DFT (r2SCAN) run on tungsten disilicide (space group I4/mmm), one C atom captured by the W monovacancy (remark: not checked against measurements) finished: common logarithm of the vacancy content per matrix atom that puts half of the C in C–vacancy complexes at 100 °C = -26.5, common logarithm of the vacancy content per matrix atom that puts half of the C in C–vacancy complexes at 400 °C = -14.6, common logarithm of the vacancy content per matrix atom that puts half of the C in C–vacancy complexes at 800 °C = -9.1